DFT results

r2SCAN meta-GGA predicts that Ni4ZnGa3 (space group P4/mmm) has a bulk resistivity times mean free path along the axis where the product is largest of 7.58 ×10⁻¹⁶ Ω m². r2SCAN meta-GGA predicts that orthorhombic PbLuCuSe$_{2}$S (space group Cmcm, #63) has a nearest-neighbour Cu–S distance of 2.37 Å, a nearest-neighbour Cu–Se distance of 2.45 Å, a nearest-neighbour Lu–S distance of 2.69 Å and a nearest-neighbour Pb–S distance of 3.05 Å. r2SCAN meta-GGA gives TaNi4 (space group I4/m) a volume per atom of 12 Å³ per atom. r2SCAN meta-GGA gives tetragonal Rh$_{3}$IrGa$_{4}$ (space group P4/mmm, #123) an imaginary part of the interband dielectric function at 3 eV of 12 and an imaginary part of the interband dielectric function at 5 eV of 5.0. r2SCAN+U gives tetragonal MgGaVO4 (space group P41) an E$_{hull}$ of 33 meV per atom and a calculated density of 4.69 g/cm^3. r2SCAN+rVV10 predicts that LaUSe4 (space group C2/m) has a formation energy of -1.6 eV atom⁻¹. r2SCAN+rVV10 gives tetragonal Sr$_{4}$Bi$_{2}$S (space group I4/mmm, #139) a size of the S NMR quadrupolar coupling C$_{Q}$ of 7.75 MHz and a highest nuclear quadrupole resonance frequency of sulfur of 3.87 MHz. r2SCAN meta-GGA gives TbRe2 (space group P63/mmc) a bulk elastic modulus of 214 GPa. r2SCAN meta-GGA gives orthorhombic CaRhIn (space group Pnma, #62) an EFG V$_{zz}$ (Ca) of 1.45 ×10²¹ V/m², a η$_{Q}$(Ca) of 0.23, a size of the Ca NMR quadrupolar coupling C$_{Q}$ of 1.43 MHz, a highest nuclear quadrupole resonance frequency of calcium of 0.305 MHz, an EFG V$_{zz}$ (Rh) of -2.76 ×10²¹ V/m² and a η$_{Q}$(Rh) of 0.96. r2SCAN meta-GGA gives tetragonal Mg$_{2}$AuIn$_{2}$ (space group I4/mmm, #139) a spectral reflectance R(λ) at 450 nm of 86 %, a spectral reflectance R(λ) at 550 nm of 88 %, a spectral reflectance R(λ) at 633 nm of 89 % and a spectral reflectance R(λ) at 650 nm of 89 %. r2SCAN meta-GGA predicts that tetragonal HfNb$_{2}$Si$_{2}$ (space group P4/mbm, #127) has an absorption cross section per unit volume of a small sphere in water from 400 to 700 nm of 12 μm²/μm³ and an absorption cross section per unit volume of a small sphere in water from 700 to 1350 nm of 4.3 μm²/μm³. r2SCAN meta-GGA predicts that benitoite-type BaTiGe$_{3}$O$_{9}$ has a size of the Ti NMR quadrupolar coupling C$_{Q}$ of 2.21 MHz, a highest nuclear quadrupole resonance frequency of titanium of 0.473 MHz, an EFG V$_{zz}$ (Ge) of 7.27 ×10²¹ V/m², a η$_{Q}$(Ge) of 0.67, a size of the Ge NMR quadrupolar coupling C$_{Q}$ of 34.4 MHz and a highest nuclear quadrupole resonance frequency of germanium of 5.52 MHz. r2SCAN+rVV10 predicts that orthorhombic K$_{3}$In$_{2}$As$_{3}$ (space group Cmce, #64) has an electron effective mass m$_{e}$* along the a direction of 0.16 m_e, an electron effective mass along b of 0.16 m_e and an electron effective mass m$_{e}$* along the c direction of 0.18 m_e. r2SCAN meta-GGA predicts that monoclinic Mn$_{2}$VSe$_{4}$ (space group C2/m, #12) has an elastic stiffness constant C$_{44}$ of 18.9 GPa, an elastic stiffness constant C$_{55}$ of 32.8 GPa, an elastic stiffness constant C$_{66}$ of 35.4 GPa, an elastic stiffness constant C$_{15}$ of -1.0 GPa, an elastic stiffness constant C$_{25}$ of -0.7 GPa and an elastic stiffness constant C$_{35}$ of 5.9 GPa. r2SCAN with spin–orbit coupling gives orthorhombic SrBr$_{2}$ (space group Pnma, #62) a magnitude of the valence-band spin splitting of 0.00 meV, a coefficient α of the SOC-induced valence-band spin splitting of 0.00 eV Å, a spin splitting Δ$_{CB}$ of 0.00 meV and a spin-splitting coefficient α for conduction electrons of 0.00 eV Å. r2SCAN meta-GGA gives cubic HfVRu$_{2}$ (space group Fm$\bar{3}$m, #225) a mean Bader charge on hafnium atoms of 1.57 e, a mean Bader charge on vanadium atoms of 1.07 e and a mean Bader charge on ruthenium atoms of -1.32 e. r2SCAN+rVV10 gives monoclinic Bi(HF)(BF$_{4}$)$_{2}$F (space group P2$_{1}$/m, #11) a hole density-of-states effective mass of 7.3 m_e, an effective valence band density of states (300 K) of 4.9e+20 cm⁻³ and an energy separation between the two highest valence bands of 0.14 eV. r2SCAN meta-GGA predicts that rhombohedral K$_{4}$In$_{3}$RuO$_{8}$ (space group R$\bar{3}$m, #166) has an energy separation to the next valence band of the same spin of 0.02 eV. r2SCAN+U predicts that cubic MnInF$_{3}$ (space group Pm$\bar{3}$m, #221) has a conduction-band density-of-states effective mass of 1.1 m_e, a CB effective density of states at 300 K of 2.9e+19 cm⁻³, a separation between the lowest conduction band and the next one of the same spin of 1.12 eV, a hole mass of 12 m_e, a hole density-of-states effective mass of 37 m_e and an effective valence band density of states (300 K) of 5.7e+21 cm⁻³. r2SCAN meta-GGA predicts that tetragonal ordered ZnGa$_{0.5}$Al$_{4.5}$ (space group P4/mmm, #123) has a width of the hyperbolic region of 0.00 eV and an interband ε$_{2}$ averaged over 800–2500 nm of 55. r2SCAN meta-GGA gives hexagonal TiVCP (space group P6$_{3}$mc, #186) an ω$_{p}$ of 2.37 eV, an RMS Fermi velocity of 3.47 ×10⁵ m/s, a ρλ of 31.6 ×10⁻¹⁶ Ω m², a minimum unscreened plasma frequency of 2.29 eV, a plasma frequency along the direction where it is highest of 2.53 eV and a resistivity scaling figure of merit ρλ for the best axis of 31.6 ×10⁻¹⁶ Ω m². r2SCAN meta-GGA predicts that La2Mg4RhAu (space group Amm2) has an imaginary part of the interband dielectric function at 0.5 eV of 73, an imaginary part of the interband dielectric function at 0.75 eV of 42, an imaginary part of the interband dielectric function at 1 eV of 31, an imaginary part of the interband dielectric function at 1.25 eV of 25, an imaginary part of the interband dielectric function at 1.5 eV of 21 and an imaginary part of the interband dielectric function at 2 eV of 21. r2SCAN with spin–orbit coupling gives CsS2O4 (space group P21/c) a magnitude of the valence-band spin splitting of 0.00 meV, a coefficient α of the SOC-induced valence-band spin splitting of 0.00 eV Å, a spin splitting Δ$_{CB}$ of 0.00 meV and a spin-splitting coefficient α for conduction electrons of 0.00 eV Å. r2SCAN meta-GGA predicts that TiIrCuZn (space group F-43m) has a nearest-neighbour Ir–Zn distance of 2.62 Å, a nearest-neighbour Ti–Cu distance of 2.62 Å and a nearest-neighbour Ti–Ir distance of 2.62 Å.